DFT results

PET-OMat-S (machine-learned potential) predicts that a tin-for-germanium substitution in GeO₆Sr₂Zr in Fm3̄m (1/4 substitution) has a substitution energy E_sub of 0.7 eV.

DFT-r2SCAN predicts that a gallium-for-arsenic substitution in As₂MnY₆ in P31m (1/6 substitution) (remark: doubtful) has a substitution energy E_sub of 1.8 eV.